Calculated properties

Ru₂BeSi [Fm3̄m] by r²SCAN -> mean atomic volume 11.5 Å^3/atom
antiperovskite Sr₃PbN by r²SCAN -> compression modulus 44 GPa
MgAu₃Ga₂ [P3̄m1] by GGA-PBE -> total magnetic moment per atom 0.00 μ_B/atom
IrTeCl [P63mc] by r2SCAN+D4 -> ΔE_f -0.46 eV per atom
MnVO3 [Im-3] by r²SCAN -> maximum local moment m_max 4.53 μB, magnetization 0.82 T, absolute spin polarisation at the Fermi level 100 %, lowest energy among non-FM spin configurations, referenced to FM -17 meV per magnetic atom
Cs₇I₆ [R3̄] by r²SCAN -> maximum local moment m_max 0.02 μB
Tl₂MgSnSe₄ [I4̄2m] by r2SCAN+rVV10 -> calculated band gap E_g 0.89 eV
CsNa₂Sb [Fm3̄m], compare: structure by BEEF-vdW -> formation energy calculated with the BEEF-vdW functional -0.363 eV per atom, σ(ΔE_f) over the BEEF-vdW ensemble 0.125 eV per atom, σ(ΔE) relative to the lower-energy polymorph reported in its trial 45 meV/atom, ensemble probability of being more stable than the lower-energy structure reported in its trial 5 %
BeMn(OH)₄ [P2₁] by GGA-PBE -> calculated smallest direct band-gap energy E_g,dir 2.39 eV
V₇O₁₅ [P1] by r²SCAN -> calculated band gap E_g 0.00 eV
CsAu₃S₂ [P3̄m1] by r2SCAN+rVV10 -> theoretical density 7.84 g/cc, energy above the convex hull of competing phases -30 meV/atom, crystal binding energy relative to isolated atoms 3.58 eV per atom
Ir₃SbS₇ [R3] by r2SCAN+rVV10 -> mean atomic volume 17.8 Å^3/atom
MnTiWO₆ [P4₂nm] by r2SCAN+U -> mean atomic volume 11.1 Å^3/atom
matlockite-type EuIF by r²SCAN -> mean atomic volume 27.2 Å^3/atom
CsAcSiS₄ [P2₁2₁2₁] by a fit to the RPA's screening (on r2SCAN's bands) -> screening parameter μ 1.24 Å⁻¹
KLiTe [P4/nmm] by r2SCAN+rVV10 -> theoretical density 3.27 g/cc, energy above the convex hull of competing phases -69 meV/atom, crystal binding energy relative to isolated atoms 2.94 eV per atom